DFT results

CCSD(T)//ωB97X-D3(BJ) predicts that the gas-phase protolysis ZrCl4 + H2O2 → Zr(OOH)Cl3 + HCl (remark: the same calculation in ωB97M-V missed its lab check on transition metals' reaction enthalpies) has a reaction enthalpy at 298 K of -7.0 kJ/mol.
r2SCAN-D4//PBE0-D3(BJ) predicts that the gas-phase reaction CHCF → CHC + F (remark: not checked against measurements) has a reaction enthalpy at 298 K of 539.2 kJ/mol.
CCSD(T)//PBE0-D3(BJ) predicts that the gas-phase reaction NiHBr → Ni + HBr (remark: not checked against measurements; a ground state's spin is unsure) has a reaction enthalpy at 298 K of 183.9 kJ/mol.
ωB97M(2)//PBE0-D3(BJ) predicts that the gas-phase reaction TiF4 + SiH4 → TiHF3 + SiH3F (remark: not checked against measurements) has a reaction enthalpy at 298 K of 81.1 kJ/mol.
ωB97M-V//PBE0-D3(BJ) gives the gas-phase reaction Hf(NMe2)3(O2CH) → HfH(NMe2)3 + CO2 (remark: not checked against measurements) a reaction enthalpy at 298 K of 178.4 kJ/mol, a Gibbs energy of reaction at 298 K and 1 bar of 136 kJ/mol, a Gibbs energy of reaction at 500 K and 1 bar of 105 kJ/mol and a Gibbs energy of reaction at 700 K and 1 bar of 75 kJ/mol.
r2SCAN-D4//ωB97X-D3(BJ) predicts that the gas-phase reaction Si(OCH3)3(CH2CH2CH3) + SiH3NHSiH3 → Si(OCH3)2(N(SiH3)2)(CH2CH2CH3) + CH3OH (second reactant: a molecular model of an imide bridge; surface modeled: silicon nitride) (remark: not checked against measurements) has a reaction enthalpy at 298 K of 24.7 kJ/mol.
ωB97M-V//PBE0-D3(BJ) predicts that the gas-phase reaction SeBr2 + NH3 → SeBr(NH2) + HBr (remark: not checked against measurements) has a reaction enthalpy at 298 K of 27.2 kJ/mol, a Gibbs energy of reaction at 298 K and 1 bar of 28 kJ/mol, a Gibbs energy of reaction at 500 K and 1 bar of 28 kJ/mol and a Gibbs energy of reaction at 700 K and 1 bar of 28 kJ/mol.
ωB97M-V//ωB97X-D3(BJ) predicts that the gas-phase ligand exchange RuOF4 + AlH3 → RuH(O)F3 + AlH2F (remark: not checked against measurements; a species has a lower, rearranged form) has a reaction enthalpy at 298 K of -229.2 kJ/mol, a Gibbs energy of reaction at 100 °C and 1 bar of -240.1 kJ/mol, a Gibbs energy of reaction at 200 °C and 1 bar of -243.0 kJ/mol, a Gibbs energy of reaction at 300 °C and 1 bar of -245.8 kJ/mol and a Gibbs energy of reaction at 400 °C and 1 bar of -248.6 kJ/mol.
ωB97M(2)//PBE0-D3(BJ) gives the gas-phase reaction Se(NEtMe)2 → SeH(NEtMe) + MeN=CHMe (remark: not checked against measurements) a reaction enthalpy at 298 K of 35.3 kJ/mol.
r2SCAN-D4//PBE0-D3(BJ) predicts that the gas-phase reaction RuCl4 → RuCl3 + Cl (remark: not checked against measurements; a ground state's spin is unsure) has a reaction enthalpy at 298 K of 254.3 kJ/mol.
CCSD(T)//PBE0-D3(BJ) gives the gas-phase reaction CoCp2 + NH3 → CoCp(NH2) + CpH (remark: not checked against measurements; a ground state's spin is unsure; a large T1 diagnostic) a reaction enthalpy at 298 K of 180.7 kJ/mol.
ωB97M-V//ωB97X-D3(BJ) gives the exchange reaction RuOF4(g) + BH3(g) → RuH(O)F3(g) + BH2F(g) (remark: not checked against measurements; a species has a lower, rearranged form) a reaction enthalpy at 298 K of -191.0 kJ/mol, a Gibbs energy of reaction at 100 °C and 1 bar of -202.1 kJ/mol, a Gibbs energy of reaction at 200 °C and 1 bar of -205.0 kJ/mol, a Gibbs energy of reaction at 300 °C and 1 bar of -207.6 kJ/mol and a Gibbs energy of reaction at 400 °C and 1 bar of -210.3 kJ/mol.